Formula & Symmetry & System & Method & Remark & Result \\
\hline
LaMgPt & No. 62 & - & r2SCAN & - & energy of formation -0.95 eV/atom \\
Pd5Au6Zn & No. 65 & - & r2SCAN & - & colour CIELAB (L*) 80; colour CIELAB (a*) 2; colour CIELAB (b*) 4; colour CIELAB (C*) 5 \\
α-Dy2S3 & - & - & r2SCAN & 4f levels left out & gap slope with pressure -25.6 meV/GPa; computed gap slope with log volume 2.22 eV; computed least direct gap slope with log volume 2.48 eV; hydrostatic bulk modulus 86.6 GPa \\
KNaWO2F4 & No. 129 & - & r2SCAN & - & distance to the next valence band 0.00 eV \\
SrMoO3 & No. 2 & - & r2SCAN+U & - & mean electron mass 1.50 m_e \\
La6Ag5In & No. 65 & - & r2SCAN & - & shear modulus 16.6 GPa; Young's modulus 45.1 GPa; Poisson ratio 0.36; density 7.27 g/cm³; hydrostatic bulk modulus 52.1 GPa; universal anisotropy index 0.91 \\
C8H8Cl4N4Pt & No. 64 & - & r2SCAN+rVV10 shifted to the HSE06 gap & - & onset of direct absorption at 1 per μm 3.68 eV; computed onset above band gap 0.19 eV; onset of direct absorption at 10 per μm 4.22 eV; direct absorption at 589 nm 0.00 per μm; efficiency of an ideal solar cell 0.5 μm thick by direct absorption 0.9 % \\
Ba2CaV2O8 & No. 166 & - & r2SCAN & - & hole mass (in the ab plane) 4.3 m_e; hole mass (along c) 3.4 m_e \\
Y2RuIrGe2 & Pmc21 & 193Ir Mössbauer spectrum & r2SCAN & - & isomer shift against Ir metal (Ir) 0.00 mm/s \\
Ba2NdMoO6 & No. 12 & - & r2SCAN+U & 4f levels left out & computed least direct gap 0.99 eV \\
Au8In2Si & No. 8 & - & r2SCAN & - & states at Fermi level with spin-orbit coupling 0.28 per eV per atom \\
Ba3InSi & No. 12 & - & r2SCAN & - & states at the Fermi level 0.53 per eV per atom \\